DFT results

1. missing O atom near the interface of amorphous HfO2 with amorphous In2O3, 6.5 Å into the amorphous In2O3 from interface 1, total charge 0, reaction: the O vacancy + H2 → 2 H on its cations: RPBE (remark: one path at one site in one model; more than one step, with one saddle converged; not checked against measurements) transition-state energy relative to the isolated neutral site and gas-phase H2 1.68 eV
2. missing O atom near the interface of amorphous HfO2 with amorphous InGaZnO4, 0.1 Å into the amorphous InGaZnO4 from interface 2, total charge 0, reaction: the O vacancy + H2 → 2 H on its cations: r²SCAN (remark: one path at one site in one model; not checked against measurements) transition-state energy relative to the isolated neutral site and gas-phase H2 0.80 eV, FS energy referenced to the separated reactants, neutral site and gas-phase H2 0.39 eV
3. missing O atom near the interface of amorphous HfO2 with amorphous In3GaZn2O8, 0.5 Å into the amorphous In3GaZn2O8 from interface 2, total charge 0, reaction: the O vacancy + H2 → 2 H on its cations: RPBE (remark: one path at one site in one model; may include a change elsewhere in the stack; not checked against measurements) transition-state energy relative to the isolated neutral site and gas-phase H2 2.19 eV, FS energy referenced to the separated reactants, neutral site and gas-phase H2 1.43 eV
4. regular Si-N bond near the interface of nitrided SiO2 on Si(001), 1.5 Å into the amorphous SiO2 from interface 1, total charge 0, reaction: Si-N + H2 → Si-H + H-N: r²SCAN+rVV10 (remark: one path at one site in one model; may include a change elsewhere in the stack; not checked against measurements) transition-state energy relative to the isolated neutral site and gas-phase H2 2.22 eV, FS energy referenced to the separated reactants, neutral site and gas-phase H2 0.46 eV
5. missing O atom near the interface of amorphous HfO2 with amorphous InGaZn4O7, 0.9 Å into the amorphous InGaZn4O7 from interface 2, total charge 0, reaction: the O vacancy + H2 → 2 H on its cations: HSE06 (remark: one path at one site in one model; an end point may not be fully relaxed; more than one step, with one saddle converged; not checked against measurements) transition-state energy relative to the isolated neutral site and gas-phase H2 1.20 eV
6. missing O atom near the interface of amorphous SiO2 with amorphous InGaZnO4, 6.4 Å into the amorphous InGaZnO4 from interface 1, total charge 0, reaction: the O vacancy + H2 → 2 H on its cations: r²SCAN+rVV10 (remark: one path at one site in one model; may include a change elsewhere in the stack; not checked against measurements) transition-state energy relative to the isolated neutral site and gas-phase H2 1.30 eV, FS energy referenced to the separated reactants, neutral site and gas-phase H2 0.03 eV
7. intact Zn–O bond near the amorphous Al2O3/amorphous InGa3Zn2O8 interface, 0.5 Å into the amorphous InGa3Zn2O8 from interface 2, total charge 0, reaction: Zn-O + H2 → Zn-H + H-O: r²SCAN (remark: one path at one site in one model; the H2 is bound to the site; not checked against measurements) transition-state energy relative to the isolated neutral site and gas-phase H2 1.16 eV, FS energy referenced to the separated reactants, neutral site and gas-phase H2 1.00 eV
8. an O vacancy near the interface of amorphous HfO2 on amorphous Al2O3, 0.9 Å into the amorphous HfO2 from interface 1, total charge 0, reaction: among the atoms of the O vacancy + H2, a step that breaks Hf-H, Hf-H and Al-H and forms Hf-H, Hf-H and Al-H: HISS (remark: one path at one site in one model; a more direct path may be much lower; not checked against measurements) transition-state energy relative to the isolated neutral site and gas-phase H2 0.94 eV
9. missing O atom near the interface of amorphous Al2O3 with amorphous In3GaZn2O8, 0.6 Å into the amorphous In3GaZn2O8 from interface 2, total charge 0, reaction: the O vacancy + H2 → 2 H on its cations: RPBE (remark: one path at one site in one model; more than one step, with one saddle converged; a lower spin state wasn't relaxed; not checked against measurements) transition-state energy relative to the isolated neutral site and gas-phase H2 1.43 eV
10. a regular Si-N bond near the interface of nitrided SiO2 on the polar faces of 4H-SiC, 0.3 Å into the amorphous SiO2 from interface 1, the Si face, (0001), of 4H-SiC against nitrided SiO2, total charge 0, reaction: Si-N + H2 → Si-H + H-N: HSE06 (remark: one path at one site in one model; more than one step, with one saddle converged; not checked against measurements) transition-state energy relative to the isolated neutral site and gas-phase H2 2.47 eV
11. missing O atom near the interface of amorphous Al2O3 with amorphous InGaZn4O7, 2.6 Å into the amorphous InGaZn4O7 from interface 2, total charge 0, reaction: the O vacancy + H2 → 2 H on its cations: r²SCAN (remark: one path at one site in one model; not checked against measurements) transition-state energy relative to the isolated neutral site and gas-phase H2 1.68 eV, FS energy referenced to the separated reactants, neutral site and gas-phase H2 0.48 eV
12. regular Si-O bond near the interface of SiO2 on Si0.5Ge0.5(001) strained to Si, 0.6 Å into the Si0.5Ge0.5 from interface 1, total charge 0, reaction: Si-O + H2 → Si-H + H-O: HISS (remark: one path at one site in one model; not checked against measurements) transition-state energy relative to the isolated neutral site and gas-phase H2 2.70 eV, FS energy referenced to the separated reactants, neutral site and gas-phase H2 1.84 eV
13. missing O atom near the interface of amorphous Al2O3 with amorphous InGaZnO4, 6.4 Å into the amorphous InGaZnO4 from interface 1, total charge 0, reaction: the O vacancy + H2 → 2 H on its cations: RPBE (remark: one path at one site in one model; an end point may not be fully relaxed; more than one step, with one saddle converged; not checked against measurements) transition-state energy relative to the isolated neutral site and gas-phase H2 2.44 eV
14. vacant O site near the interface of (001)-oriented monoclinic HfO2 on amorphous SiO2, 1.5 Å into the monoclinic HfO2 from interface 1, total charge 0, reaction: the O vacancy + H2 → 2 H on its cations: HSE06 (remark: one path at one site in one model; the H2 is bound to the site; not checked against measurements) transition-state energy relative to the isolated neutral site and gas-phase H2 -0.07 eV, FS energy referenced to the separated reactants, neutral site and gas-phase H2 -1.44 eV
15. O vacancy near the interface of amorphous Al2O3 on cubic bixbyite In2O3(001), 4.7 Å into the bixbyite In2O3 from interface 1, total charge 0, reaction: the O vacancy + H2 → 2 H on its cations: r²SCAN (remark: one path at one site in one model; an end point may not be fully relaxed; not checked against measurements) transition-state energy relative to the isolated neutral site and gas-phase H2 1.76 eV, FS energy referenced to the separated reactants, neutral site and gas-phase H2 0.42 eV